ωB97X-D3(BJ) predicts that the gas-phase silylation Cu(P(CH3)3)(acac) + Si2H6 → Cu(P(CH3)3)(SiH3) + SiH3OC(CH3)(CHC(CH3)(O)) (acac: acetylacetonate) has a Cu–O bond distance (reacting bond, first reactant) of 1.99 angstrom, a Mayer bond index for the Cu-O bond that reacts in the first reactant of 0.83, a q_Hirshfeld(Cu) in the first reactant of 0.29 e, a Si-Si bond length (reacting bond, second reactant) of 2.33 angstrom, a MBO(Si–Si) for the reacting bond in the second reactant of 0.95 and a q_Hirshfeld(Si) at the reaction site in reactant 2 of 0.2 e.